1. GaS [P63/mmc, no. 194], optimized from the NiAs prototype: GGA-PBE (remark: doubtful: it includes the strain energy of another functional's geometry) energy difference ΔE with respect to the P63/mmc phase 304.8 meV atom⁻¹
2. CdSiAsCl [P3m1]: LDA ΔH_f -0.01 eV per atom